Calculated properties

According to r²SCAN, Ag2O3 [Fdd2] has a lattice thermal conductivity along a at 300 K by the Boltzmann equation in r2SCAN of 33.46 W/(m K), a lattice thermal conductivity along b at 300 K by the Boltzmann equation in r2SCAN of 24.16 W/(m K), a lattice thermal conductivity along c at 300 K by the Boltzmann equation in r2SCAN of 12.96 W/(m K), a free path beyond which half of the heat is carried at 300 K by the Boltzmann equation in r2SCAN of 84.2 nm, a mean lattice thermal conductivity with one isotope of each element at 300 K by the Boltzmann equation in r2SCAN of 23.94 W/(m K) and a share of the heat-carrying phonons' scattering that is by four-phonon collisions at 300 K by the Boltzmann equation in r2SCAN of 5.7 %.